Calculated properties

Compound  Symmetry  Case  Theory  Distance from the Pd atom to its nearest neighbour, S (charge -3) [Å]  Displacement of the Pd atom from the lattice site (charge -3) [Å]
stibnite S3Sb2  Pnma  palladium substituting for antimony, on the 4c site with 5 S neighbours at a mean 2.70 Å  r2SCAN+rVV10  2.29  1.53